Compound & Space group & Case & Method & Remark & Result \\
\hline
wurtzite AlN & P63mc & Pt on Al's site, charge +1, spin 1, about C3v symmetry, nucleus: Al with 4 N at 1.88 to 1.94 Å, 3.22 Å from the atom with the most spin, mean of 3 alike & r2SCAN on HSE06 geometries & the isotropic part lacks core polarization & ²⁷Al Fermi contact coupling A$_{iso}$ 4.55 MHz; ²⁷Al anisotropic hyperfine constant b (A∥ = a + 2b) 0.58 MHz \\
amorphous indium-zinc oxide (1:5 In:Zn) & - & Zn atom (bonded to 4 O; 3.32 Å from the defect) at an O vacancy (charge +2; the missing O was bonded to 1 In and 3 Zn; nearest metals Zn at 2.2 Å, In at 2.3 Å, Zn at 2.3 Å, Zn at 2.5 Å and Zn at 3.3 Å) & DFT-r2SCAN & not checked against measurements; a learned potential made the glass; without the cell's charged background, about 0.2 eV higher per unit of positive charge; with the core hole its sign may differ & initial-state ΔBE(Zn 1s) vs. the Zn mean in the defect-free film 0.01 eV; Zn 1s binding energy shift in the initial-state approximation, relative to the same atom without the defect -0.38 eV \\